Calculated properties

According to transition-state theory on HSE06-D3(BJ)//r2SCAN+rVV10 with a CCSD(T) cluster correction, the reaction OH* + NH3 → NH2* + H2O (surface group's replacement) on α-cristobalite SiO$_2$(101) with a single-silanol density of 4.9 nm⁻² (1.63 nm² surface cell) (remark: not checked against measurements; a higher saddle may lie on the way) has a base-10 logarithm of the forward reaction rate (s⁻¹ per vacant site) for the gaseous reactant at 1 Torr and 100 °C of -15.3, a base-10 logarithm of the forward reaction rate (s⁻¹ per vacant site) for the gaseous reactant at 1 Torr and 200 °C of -11.8, a base-10 logarithm of the forward reaction rate (s⁻¹ per vacant site) for the gaseous reactant at 1 Torr and 300 °C of -9.5, a base-10 logarithm of the forward reaction rate (s⁻¹ per vacant site) for the gaseous reactant at 1 Torr and 400 °C of -7.8, a decadic logarithm of the unimolecular rate constant (s⁻¹) for reaction of the adsorbed complex at 100 °C of -14.1 and a decadic logarithm of the unimolecular rate constant (s⁻¹) for reaction of the adsorbed complex at 200 °C of -8.8.